Simulation summary

HSE predicts that the Ag2CuPS4(100) surface (I-4, No. 82) (8.3 Å film) has a valence band maximum below the vacuum level of 6.27 eV.

TASK predicts that the KBH4(001) surface (P42/nmc, No. 137) (13.0 Å film) has a valence band maximum below the vacuum level of 7.10 eV.

HSE gives the Na3Ca2BiO6(001) surface (Fddd, No. 70) (5.0 Å film) a valence band maximum below the vacuum level of 4.72 eV.

HSE gives a film, in (010) orientation, of CaO3 (about 9 Å thick, with S for the outermost O) a valence band maximum below the vacuum level of 6.93 eV.

GGA-PBEsol predicts that the Cd3Zn2SeTe4(100) surface (I-4m2, No. 119) (6.6 Å film) has a valence band maximum below the vacuum level of 5.16 eV.

r²SCAN+SOC predicts that the CaYAgS3(001) surface (P21/m, No. 11) (8.8 Å film) has a valence band maximum below the vacuum level of 5.32 eV.

DFT-LDA predicts that a neutral C-on-Cl antisite defect (C_Cl) in a sheet of CoC4N2H4Cl2 (26-atom cell) (remark: doubtful) has a valence band maximum below the vacuum level of 4.29 eV.

GGA-PBEsol gives the (010) surface of Sr3Cu2O5 (Immm) (7.8 Å film) a valence band maximum below the vacuum level of 3.73 eV.

r²SCAN+D4 gives the (010) surface of Ca5MgS6 (C2/m) (17.7 Å film) a valence band maximum below the vacuum level of 4.52 eV.

GGA-PBEsol predicts that an ultrathin sheet of BiSF (remark: doubtful) has a valence band maximum below the vacuum level of 7.04 eV.

rMS-RPBEl gives a sheet of Ge2STe (remark: doubtful) a valence band maximum below the vacuum level of 4.09 eV.

GGA-PBEsol gives a neutral S vacancy defect (Vac_S) in a sheet of AlSCl (36-atom cell) (remark: doubtful) a valence band maximum below the vacuum level of 7.66 eV.